First-principles data

| formula | space group | system | method | remark | result |
|---|---|---|---|---|---|
| GaN(10-10) surface with one NH2 bonded to each topmost Ga atom and one H to each topmost N atom | - | reaction N-H* + Ti(NMe2)4 → N-Ti(NMe2)3* + HNMe2 (first ligand exchange), 0.99 nm² cell | HSE06-D3(BJ)//r²SCAN+rVV10 | r2SCAN+rVV10 missed its lab check on barriers; includes a rearrangement after desorption | overall barrier (largest rise from any state to a later one, desorption included) 0.79 eV |
| RuTi | Pm-3m | dissolved Mn, rich limits set by the pure elements or spontaneous vacancies, ignoring other compounds | PBEsol on r²SCAN geometries | the same calculation in r2SCAN missed its lab check; this route is in doubt | equilibrium activation energy of diffusion by Ru vacancies, from its most stable site (Ru-rich) 7.30 eV; equilibrium activation energy of diffusion by Ru vacancies, from its most stable site (Ti-rich) 5.40 eV |
| 6-atom cobalt nucleus on the clean monoclinic ZrO2(-111) surface | - | lowest form found, unreacted with the surface | GGA-PBEsol | the same calculation in r2SCAN+rVV10 missed its lab check | energy per atom relative to the bulk metal 1.82 eV; binding energy per atom against free atoms (positive if bound) 4.00 eV; energy to split into adsorbed clusters of 4 and 2 atoms 2.60 eV; energy to split into adsorbed clusters of 3 and 3 atoms 2.46 eV |
| the reaction Rh(hfac)(CO)2* → Rh(CF3C(O)CC(CF3)O)(CO)2* + H* on Rh(111) precovered with 23.5 B per nm² | - | 1.57 nm² cell, hfac: hexafluoroacetylacetonate | RPBE//rev-vdW-DF2 | the layer has a lower arrangement that the search missed; the barrier may be too high, as the path starts above the reactants' lowest state; the surface itself rearranges; the layer rearranges into a higher form than its reference, and a lower one may exist; the search may have missed a lower arrangement of the layer; only an estimate, as no saddle converged | energy of the transition state relative to the gas-phase reactant 0.89 eV; energy of the transition state less that on the clean surface, both relative to the gas 0.02 eV |
| amorphous In-Ga-Zn oxide (In:Ga:Zn = 10:1:1) | - | O atom (bonded to 3 In; 3.83 Å from the defect) at interstitial H (charge -1; as a hydroxyl; nearest metals Ga at 2.7 Å, Zn at 2.7 Å, In at 2.8 Å, In at 3.0 Å and In at 3.2 Å) | LAK on r²SCAN geometries | such values missed their lab check; a learned potential made the glass; it may ionize in a larger cell; metals trap two of the electrons, and in HSE06 such forms are almost never as stable as charge +1; includes a lasting rearrangement of the glass; the sign means little, as η is near 1 | quadrupole coupling C_Q of ¹⁷O -4.41 MHz |
| solid Dy(thd)3(bipy) | - | molecular crystal, space group P-1, 2 formula units per primitive cell | rev-vdW-DF2 | - | density 1.360 g/cm³; lowest optical phonon wavenumber at Γ 27 cm-1 |
| 4H-SiC | - | vacancy–scandium defect pair (VC–ScSi), in its lowest form at each charge | DD-r²SCAN | the spin is unsure; not checked against measurements | lowest principal value of the elastic dipole (positive if it expands the crystal) (charge -1, Fermi level at the valence band top) -6.3 eV; middle principal value of the elastic dipole (positive if it expands the crystal) (charge -1, Fermi level at the valence band top) 6.1 eV; highest principal value of the elastic dipole (positive if it expands the crystal) (charge -1, Fermi level at the valence band top) 21.9 eV |
| a Si vacancy near the interface of SiO2 on Si(111) | - | 0.7 Å into the Si from interface 2, at a site bonded to 1 O + 3 Si, Fermi level at the VBM of Si, against Si | HISS | one site in one model; a nearby site is lower; a lower state of another sort isn't counted; the defect moves or rebonds away from this site; not checked against measurements | formation energy (charge +2) 4.29 eV |
| amorphous GaZnO_x (Ga/Zn = 2/1) | - | O atom (bonded to 2 Ga and 1 Zn; 3.49 Å from the defect) at interstitial H (charge -1; as a hydroxyl; nearest metals Ga at 2.5 Å, Zn at 2.5 Å, Zn at 2.5 Å, Ga at 3.0 Å and Ga at 3.0 Å) | r²SCAN | such values missed their lab check; a learned potential made the glass; metals trap two of the electrons; includes a lasting rearrangement of the glass | quadrupole coupling C_Q of ¹⁷O 3.36 MHz; field-gradient asymmetry η 0.75 |
| gas-phase ion-pair formation e⁻ + Ge(dmae)2 → Ge(dmae)⁺ + dmae⁻ + e⁻ | - | dmae: 2-dimethylaminoethoxo | ωB97M-V//ωB97X-D3(BJ) | not checked against measurements | thermochemical threshold energy at 0 K 7.65 eV |
| dissociation of adsorbed SiHCl3 into adsorbed SiCl3 and H on the Br-covered, Si-terminated Mo3Si(110) surface (7.4 Br nm⁻²) | - | 1.35 nm² cell | optB88-vdW//rev-vdW-DF2 | the same calculation in rev-vdW-DF2 missed its lab check on clean surfaces' barriers; the layer rearranges into a higher form than its reference, and a lower one may exist; DFT didn't follow the whole path | activation barrier from the adsorbed reactant 1.43 eV; energy of the transition state relative to the gas-phase reactant 0.99 eV |
| the reaction Rh(CH2CHCH2)(CO)2* → Rh(CH2CCH2)(CO)2* + H* on Si-terminated MnP-type RhSi(011) (axes b < a < c) precovered with 7.6 Cl per nm² | - | 1.58 nm² cell | harmonic transition-state theory on RPBE//rev-vdW-DF2 | the layer rearranges into a higher form than its reference, and a lower one may exist; the barrier may be too low, as DFT didn't follow the whole path; may be too fast, as any rise to the separated fragments isn't counted; the reactant is unbound in this method, so this means little | log10 of the forward rate constant in s⁻¹ (200 °C) 8.4; log10 of the forward rate constant in s⁻¹ (300 °C) 9.5; log10 of the forward rate constant in s⁻¹ (400 °C) 10.2 |
| one adsorbed Al atom at a B-type step (triangular microfacet) of Al(111) with an alternating Al–Ge step edge | - | - | r²SCAN+rVV10 | the adatom is metastable, as it's lower once it enters or rearranges the surface; the added element's arrangement is assumed | energy at the step's foot relative to the terrace -0.600 eV |
| the reaction CH3CH(CH3)OH* → CH3CH(CH2)OH* + H* on Mo(110) precovered with 10.7 O per nm² | - | 1.12 nm² cell | rev-vdW-DF2 | this method missed its lab check on clean surfaces' barriers; the layer has a lower arrangement that the search missed; the barrier may be too high, as the path starts above the reactants' lowest state | activation barrier from the adsorbed reactant 1.42 eV; energy of the transition state less that on the clean surface, both relative to the gas 0.42 eV |
| the reaction SiCl4* → SiCl3* + Cl* on Ni-terminated δ-Ni2Si(100) (axes b < a < c) precovered with 7.6 O per nm² | - | 1.05 nm² cell | harmonic transition-state theory on optB88-vdW//rev-vdW-DF2 | the same calculation in rev-vdW-DF2 missed its lab check on clean surfaces' barriers; the layer has a lower arrangement that the search missed; the surface itself rearranges; counts from the reactant's rearranged layer; may include a further rebuilding of the surface; any barrier to entering the layer is left out | log10 of the reaction probability per collision from the gas (300 °C, if the layer doesn't block it) -4.0 |
| hydroxylated α-Al2O3(0001) (15.3 bridging OH/nm²) | - | band of the O-H stretch of hydrogen-bonded OH bonded to two Al and Zn (the lower in wavenumber of 2 such; one mode per cell) at the reacting site after the step O-SiMe3* + ZnEt2 → O-ZnEt* + SiMe3Et (earlier: SiMe3(NMe2) binds at O-H and loses NMe2 as HNMe2), 1.4 nm² cell | GGA-PBEsol | such values missed their lab check in r2SCAN+rVV10; another conformer than in r2SCAN+rVV10; the product may have lower forms | harmonic wavenumber 3325 cm-1 |